First-principles data

LaBi2AlO6 (space group R3, rhombohedral), neutral vacant O site (3-fold site), 30-atom supercell by B3LYP -> theoretical gap between filled and empty levels 1.599 eV
ordered Ge0.6875Si0.3125 (space group Cm, monoclinic), neutral vacant Si site (site 3 of 5), 48-atom supercell by DFT-HSE06 (remark: doubtful: the moment doesn't fit the electron count, so bands are partly filled on this k-mesh) -> theoretical gap between filled and empty levels 0.000 eV, net spin moment of the cell 1 μB, largest spin moment on one atom 0.146 μB